Computed values

HISS run on Ga4Al3Sb4As3 (R3m) finished: theoretical band-gap energy = 0.62 eV
HSE run on rocksalt CdS (Fm-3m), -1% biaxial strain in the (110) plane finished: theoretical band-gap energy = 1.17 eV; vs experiment: unstrained CdS (wurtzite, P63mc): band gap 2.42 eV (at Γ)